Simulation summary

According to PBEsol+SOC, Na_Hf in hafnon (HfSiO4) (25% Na) has a total spin magnetic moment of the cell of 2.999 Bohr magnetons, a max. atomic spin moment ms of 0.415 Bohr magnetons and a maximum magnitude of the site-projected orbital moment of 0.003 Bohr magnetons.
At the vdW-DF level, Bi_Zr in TiZrBa2O6 (P4mm) (1 in 4) (remark: doubtful) shows a total spin magnetic moment of the cell of 0.326 Bohr magnetons and a max. atomic spin moment ms of 0.062 Bohr magnetons.
According to LDA, Se_Cl (site 2 of 2) in RbCl (R3m) (1 in 14) has a total spin magnetic moment of the cell of 1 Bohr magnetons and a max. atomic spin moment ms of 0.896 Bohr magnetons.
At the PBEsol level, neutral Zn_Ti (site 2 of 2) in Ti2ZnMnO6 (R3) (40-atom cell) shows a total spin magnetic moment of the cell of 18 Bohr magnetons and a max. atomic spin moment ms of 3.982 Bohr magnetons.
At the LDA+U level, Au_Al in Rh2O3(II)-type Al2O3 (1 in 16) shows a total spin magnetic moment of the cell of 1.999 Bohr magnetons and a max. atomic spin moment ms of 0.856 Bohr magnetons.
According to r2SCAN, N substituting for O (site 1 of 6) in Zr3HfO8 (Pmm2) (12.5% N) has a total spin magnetic moment of the cell of 0.999 Bohr magnetons.
At the LDA level, Cl_S (next to 1 Sb) in Cu2Ba3Rb2Sb2S10 (P-1) (1 in 20) shows a total spin magnetic moment of the cell of 0.993 Bohr magnetons and a max. atomic spin moment ms of 0.310 Bohr magnetons.
At the PBEsol level, B24AuSi7 (Cm) (close pair) (remark: doubtful: the moment doesn't fit the electron count, so bands are partly filled on this k-mesh) shows a total spin magnetic moment of the cell of 0.758 Bohr magnetons and a max. atomic spin moment ms of 0.051 Bohr magnetons.
According to PBEsol, Y_Ba (10-fold site) in BaBS3 (P1) (1 in 6) (remark: doubtful: the moment doesn't fit the electron count, so bands are partly filled on this k-mesh) has a total spin magnetic moment of the cell of 0.779 Bohr magnetons and a max. atomic spin moment ms of 0.069 Bohr magnetons.
At the MS1 level, neutral As_Nb (site 3 of 3) in Nb4Ta2As3P3 (C2) (36-atom cell) (remark: doubtful: the moment doesn't fit the electron count, so bands are partly filled on this k-mesh) shows a total spin magnetic moment of the cell of 0.666 Bohr magnetons and a max. atomic spin moment ms of 0.147 Bohr magnetons.
At the PBEsol level, S_F (2-fold site) in Zn2SiF8 (C2/m) (1 in 24) shows a total spin magnetic moment of the cell of 1 Bohr magnetons and a max. atomic spin moment ms of 0.577 Bohr magnetons.
At the r2SCAN+rVV10 level, N_O (4-fold site) in Fe2Ba3O5Br2 (I213) (1 in 10) (remark: not the ground state) shows a total spin magnetic moment of the cell of 19 Bohr magnetons and a max. atomic spin moment ms of 3.776 Bohr magnetons.
At the PBEsol level, Cd substituting for In in ScInS2 (R-3m) (1 in 7) (remark: doubtful) shows a total spin magnetic moment of the cell of 0.385 Bohr magnetons and a max. atomic spin moment ms of 0.085 Bohr magnetons.
At the r2SCAN+rVV10 level, Sb_Se (site 2 of 3) in Hg6SSe5 (C2) (1 in 15) shows a total spin magnetic moment of the cell of 1 Bohr magnetons and a max. atomic spin moment ms of 0.283 Bohr magnetons.
According to EV93, O_Br in Ca4N2BrI (R-3m) (1 in 4) (remark: doubtful) has a total spin magnetic moment of the cell of 1.006 Bohr magnetons and a max. atomic spin moment ms of 0.339 Bohr magnetons.
According to r2SCAN, neutral P_V in ZnPVO5 (C2/c) (32-atom cell) has a total spin magnetic moment of the cell of 6 Bohr magnetons and a max. atomic spin moment ms of 1.622 Bohr magnetons.